Relaxed structures from a DFT study of these cases:
- the reaction FeCl2* + PMe3(g) → FeCl2(PMe3)* at the added Fe atom (originally bonded to 4 Fe) on Fe(110) with an adatom
- the reaction FeCl2(PMe3)* → FeCl2(PMe3)(g) at the added Fe atom (originally bonded to 4 Fe) on Fe(110) with an adatom
- the reaction Fe* + 2 HCl(g) + PMe3(g) → FeCl2(PMe3)(g) + H2(g) at the added Fe atom (originally bonded to 4 Fe) on Fe(110) with an adatom
- the etch reaction Fe(s) + 2 HCl(g) + PMe3(g) → FeCl2(PMe3)(g) + H2(g) of bulk Fe (Im-3m)
- the added Fe atom (originally bonded to 4 Fe) carrying 2 Cl on Fe(110) with an adatom
- the added Fe atom (originally bonded to 4 Fe) carrying 2 Cl and 1 PMe3 on Fe(110) with an adatom

They can include metastable forms and reference structures, such as a clean host or a free molecule. Learned potentials proposed many of the starting structures, and made any amorphous part.

A slab (C3Cl2Fe76H9P, net moment 209 μB), relaxed in r2SCAN+rVV10 with the first 25 atoms held:
91
Lattice="14.2745 0 0 7.1372 10.0936 0 0 0 25" pbc="T T F"
Fe 0 0 6
Fe 2.855 0 6
Fe 5.71 0 6
Fe 8.565 0 6
Fe 11.42 0 6
Fe 1.427 2.019 6
Fe 4.282 2.019 6
Fe 7.137 2.019 6
Fe 9.992 2.019 6
Fe 12.847 2.019 6
Fe 2.855 4.037 6
Fe 5.71 4.037 6
Fe 8.565 4.037 6
Fe 11.42 4.037 6
Fe 14.274 4.037 6
Fe 4.282 6.056 6
Fe 7.137 6.056 6
Fe 9.992 6.056 6
Fe 12.847 6.056 6
Fe 15.702 6.056 6
Fe 5.71 8.075 6
Fe 8.565 8.075 6
Fe 11.42 8.075 6
Fe 14.274 8.075 6
Fe 17.129 8.075 6
Fe 9.992 0.011 8.003
Fe 12.847 0.003 7.999
Fe 2.866 2.011 7.992
Fe 5.708 2.005 8.002
Fe 8.547 2.019 7.991
Fe 11.425 2.023 8.012
Fe 14.284 2.016 8.004
Fe 4.28 4.034 7.993
Fe 7.094 4.041 7.95
Fe 9.988 4.039 7.972
Fe 12.87 4.038 8.006
Fe 15.712 4.033 7.994
Fe 5.697 6.067 7.994
Fe 8.554 6.056 8.028
Fe 14.286 6.055 8.005
Fe 17.139 6.057 7.991
Fe 7.134 8.076 7.999
Fe 9.991 8.055 8.019
Fe 12.853 8.063 7.999
Fe 15.71 8.075 8.004
Fe 18.554 8.085 8
Fe 8.571 10.087 8.005
Fe 11.422 10.078 7.999
Fe 14.276 10.084 7.998
Fe 11.416 6.049 8.052
Fe 8.475 4.021 9.861
Fe 5.719 0.001 9.993
Fe 11.418 0.01 10.002
Fe 14.258 0.009 9.993
Fe 1.471 1.985 9.978
Fe 4.287 2.007 9.997
Fe 12.855 2.009 10.048
Fe 2.858 4.031 10.002
Fe 5.712 4.026 9.987
Fe 11.387 4.005 9.955
Fe 14.385 4.025 10.032
Fe 12.893 6.045 10.043
Fe 4.289 6.06 10.002
Fe 7.085 6.064 10.031
Fe 15.743 6.079 9.985
Fe 8.548 8.093 10.007
Fe 11.444 8.054 9.999
Fe 14.262 8.073 9.998
Fe 17.149 8.089 10.006
Fe 19.985 8.091 9.994
Fe 10.016 10.064 10.005
Fe 15.707 10.067 9.998
Fe 7.138 2 10.052
Fe 9.946 2.023 10.054
Fe 9.944 6.039 10.236
Fe 9.791 3.792 11.692
Cl 12.888 4.176 11.823
Cl 9.756 5.928 12.539
H 10.081 0.333 12.881
H 7.479 1.47 13.193
H 11.531 1.164 13.452
P 9.583 2.593 13.562
C 10.469 1.005 13.65
C 7.866 2.138 13.965
H 7.243 3.033 13.987
H 10.346 0.548 14.635
H 7.82 1.637 14.934
H 11.204 3.725 14.949
C 10.156 3.451 15.067
H 9.579 4.366 15.201
H 10.045 2.814 15.947

A slab (C3Cl2Fe76H9P, net moment 212.8 μB), relaxed in r2SCAN+rVV10 with the first 25 atoms held:
91
Lattice="14.2745 0 0 7.1372 10.0936 0 0 0 25" pbc="T T F"
Fe 0 0 6
Fe 2.855 0 6
Fe 5.71 0 6
Fe 8.565 0 6
Fe 11.42 0 6
Fe 1.427 2.019 6
Fe 4.282 2.019 6
Fe 7.137 2.019 6
Fe 9.992 2.019 6
Fe 12.847 2.019 6
Fe 2.855 4.037 6
Fe 5.71 4.037 6
Fe 8.565 4.037 6
Fe 11.42 4.037 6
Fe 14.274 4.037 6
Fe 4.282 6.056 6
Fe 7.137 6.056 6
Fe 9.992 6.056 6
Fe 12.847 6.056 6
Fe 15.702 6.056 6
Fe 5.71 8.075 6
Fe 8.565 8.075 6
Fe 11.42 8.075 6
Fe 14.274 8.075 6
Fe 17.129 8.075 6
Fe 7.104 4.043 7.95
Fe 9.993 0.006 7.996
Fe 12.844 0.002 8
Fe 2.865 2.016 7.99
Fe 5.71 2.01 8.003
Fe 8.549 2.02 7.985
Fe 11.422 2.024 8.005
Fe 14.279 2.022 8.005
Fe 4.286 4.035 8.004
Fe 9.996 4.044 7.97
Fe 12.858 4.044 8.017
Fe 15.707 4.035 8
Fe 5.702 6.063 7.998
Fe 8.552 6.059 8.019
Fe 11.418 6.058 8.043
Fe 14.284 6.056 8.004
Fe 17.141 6.054 7.992
Fe 7.132 8.078 7.999
Fe 9.989 8.064 8.023
Fe 12.853 8.064 8.001
Fe 15.711 8.072 8
Fe 18.555 8.079 7.999
Fe 8.568 10.092 8.003
Fe 11.422 10.082 7.998
Fe 14.277 10.085 8
Fe 8.507 4.018 9.866
Fe 5.711 0 9.99
Fe 11.412 0.013 9.998
Fe 14.259 0.013 9.99
Fe 1.465 1.99 9.985
Fe 4.29 2.011 9.996
Fe 7.137 2.005 10.039
Fe 9.956 2.031 10.007
Fe 12.851 2.015 10.026
Fe 2.856 4.028 10.004
Fe 5.73 4.024 10.012
Fe 11.361 4.018 9.998
Fe 14.371 4.024 10.044
Fe 4.288 6.058 10.002
Fe 7.087 6.055 10.045
Fe 15.744 6.083 9.982
Fe 8.53 8.101 10.016
Fe 11.452 8.063 10.002
Fe 14.274 8.084 9.997
Fe 17.145 8.097 10.006
Fe 19.984 8.09 9.995
Fe 10.011 10.075 9.998
Fe 15.712 10.08 9.992
Fe 12.916 6.056 10.065
Fe 9.939 6.048 10.163
Cl 12.868 4.293 11.85
Fe 9.767 3.877 11.863
Cl 9.752 6.099 12.491
H 8.417 0.383 12.849
H 11.275 0.453 12.848
H 12.172 1.753 13.643
P 9.803 2.224 13.551
C 8.402 1.074 13.696
C 11.264 1.151 13.688
H 7.463 1.627 13.661
H 8.465 0.507 14.627
H 11.24 0.589 14.625
C 9.787 3.114 15.148
H 8.887 3.727 15.216
H 10.653 3.774 15.204
H 9.81 2.413 15.985

A slab (C3Cl2Fe76H9P, net moment 212.5 μB), relaxed in r2SCAN+rVV10 with the first 25 atoms held:
91
Lattice="14.2745 0 0 7.1372 10.0936 0 0 0 25" pbc="T T F"
Fe 0 0 6
Fe 2.855 0 6
Fe 5.71 0 6
Fe 8.565 0 6
Fe 11.42 0 6
Fe 1.427 2.019 6
Fe 4.282 2.019 6
Fe 7.137 2.019 6
Fe 9.992 2.019 6
Fe 12.847 2.019 6
Fe 2.855 4.037 6
Fe 5.71 4.037 6
Fe 8.565 4.037 6
Fe 11.42 4.037 6
Fe 14.274 4.037 6
Fe 4.282 6.056 6
Fe 7.137 6.056 6
Fe 9.992 6.056 6
Fe 12.847 6.056 6
Fe 15.702 6.056 6
Fe 5.71 8.075 6
Fe 8.565 8.075 6
Fe 11.42 8.075 6
Fe 14.274 8.075 6
Fe 17.129 8.075 6
Fe 12.885 4.029 7.936
Fe 1.433 0.006 7.992
Fe 4.276 0.01 7.999
Fe 7.129 0.004 8.004
Fe 2.855 2.021 8.005
Fe 5.719 2.02 8.017
Fe 8.567 2.01 8.033
Fe 11.423 2.01 8.03
Fe 14.267 2.012 8.02
Fe 4.277 4.037 7.987
Fe 7.136 4.035 8.001
Fe 9.983 4.03 7.954
Fe 15.704 4.036 7.993
Fe 5.711 6.057 8.005
Fe 8.558 6.061 7.988
Fe 11.433 6.057 7.98
Fe 14.269 6.065 8.011
Fe 17.126 6.06 8.001
Fe 7.142 8.08 8.006
Fe 9.993 8.08 8
Fe 12.837 8.082 8.003
Fe 15.693 8.078 7.991
Fe 18.555 8.079 8.004
Fe 17.127 10.092 8.01
Fe 19.986 10.091 8.025
Fe 11.48 4.057 9.831
Fe 2.843 0.005 10.004
Fe 4.287 2.023 10.009
Fe 15.694 2.045 10.006
Fe 2.863 4.047 9.995
Fe 5.694 4.066 9.985
Fe 8.571 4.067 9.966
Fe 14.255 4.061 9.982
Fe 15.694 6.047 10.005
Fe 7.152 6.07 10.021
Fe 10 6.051 9.973
Fe 18.545 6.061 10.004
Fe 5.705 8.051 9.983
Fe 8.581 8.076 10.023
Fe 11.404 8.088 10.009
Fe 14.261 8.061 9.99
Fe 17.108 8.058 9.988
Fe 7.19 10.073 10
Fe 12.834 10.084 9.998
Fe 15.68 10.06 9.986
Fe 7.083 2.019 10.084
Fe 10.027 2.036 10.117
Fe 12.898 2.035 10.111
Fe 12.823 6.072 10.057
Fe 18.504 10.044 10.065
Fe 10.269 4.289 11.769
Cl 11.752 1.214 11.991
Cl 8.464 2.594 12.019
H 12.764 6.662 13.031
H 10.038 7.533 13.284
H 13.296 5.1 13.66
P 10.892 5.338 13.768
C 12.61 5.931 13.829
C 9.907 6.83 14.108
H 8.85 6.57 14.166
H 12.823 6.396 14.794
H 10.223 7.295 15.044
H 11.363 3.462 15.216
C 10.73 4.347 15.292
H 9.697 4.018 15.405
H 11.024 4.925 16.17

A slab (C3Cl2Fe76H9P, net moment 212.5 μB), relaxed in r2SCAN+rVV10 with the first 25 atoms held:
91
Lattice="14.2745 0 0 7.1372 10.0936 0 0 0 25" pbc="T T F"
Fe 0 0 6
Fe 2.855 0 6
Fe 5.71 0 6
Fe 8.565 0 6
Fe 11.42 0 6
Fe 1.427 2.019 6
Fe 4.282 2.019 6
Fe 7.137 2.019 6
Fe 9.992 2.019 6
Fe 12.847 2.019 6
Fe 2.855 4.037 6
Fe 5.71 4.037 6
Fe 8.565 4.037 6
Fe 11.42 4.037 6
Fe 14.274 4.037 6
Fe 4.282 6.056 6
Fe 7.137 6.056 6
Fe 9.992 6.056 6
Fe 12.847 6.056 6
Fe 15.702 6.056 6
Fe 5.71 8.075 6
Fe 8.565 8.075 6
Fe 11.42 8.075 6
Fe 14.274 8.075 6
Fe 17.129 8.075 6
Fe 7.14 0 8.006
Fe 9.994 0.005 7.998
Fe 2.852 2.015 7.99
Fe 5.711 2.015 8.011
Fe 8.554 2.024 7.997
Fe 11.436 2.018 7.978
Fe 14.276 2.014 8.004
Fe 4.285 4.036 8.005
Fe 7.111 4.042 7.987
Fe 9.997 4.038 7.971
Fe 12.862 4.038 7.993
Fe 15.708 4.036 7.991
Fe 5.703 6.059 8.011
Fe 8.561 6.056 8.008
Fe 11.431 6.058 8.022
Fe 14.273 6.057 8.011
Fe 17.124 6.053 7.996
Fe 7.13 8.072 7.996
Fe 9.992 8.068 8.007
Fe 12.852 8.074 8.005
Fe 15.706 8.075 7.995
Fe 18.553 8.074 8.002
Fe 8.565 10.085 8.002
Fe 11.418 10.092 7.999
Fe 19.985 10.089 8.001
Fe 8.569 4.046 9.935
Fe 5.714 0.001 9.993
Fe 8.575 0.007 10
Fe 14.269 0.005 9.995
Fe 1.442 1.994 9.996
Fe 4.256 1.996 9.982
Fe 10.035 2.008 9.979
Fe 12.831 2.005 10.02
Fe 2.862 4.031 10.006
Fe 5.637 4.037 10.044
Fe 11.438 4.021 9.958
Fe 14.305 3.998 9.99
Fe 7.126 6.075 10.04
Fe 15.692 6.058 10.004
Fe 18.528 6.073 9.994
Fe 5.711 8.077 9.999
Fe 8.541 8.08 9.993
Fe 11.43 8.085 9.991
Fe 14.291 8.093 9.991
Fe 17.121 8.086 10
Fe 9.992 10.068 10.009
Fe 18.555 10.072 10.004
Fe 7.138 2.002 10.069
Fe 9.946 6.064 10.052
Fe 12.93 6.054 10.072
Fe 9.907 3.662 11.828
Cl 7.179 3.928 11.89
Cl 11.408 5.608 11.988
H 8.912 0.15 12.88
H 11.737 0.629 12.947
P 10.006 2.164 13.624
C 8.77 0.833 13.721
H 7.765 1.252 13.652
C 11.594 1.295 13.801
H 12.412 2.018 13.802
H 8.873 0.28 14.658
H 11.617 0.713 14.725
C 9.815 3.01 15.234
H 8.831 3.478 15.285
H 10.571 3.79 15.332
H 9.918 2.304 16.061
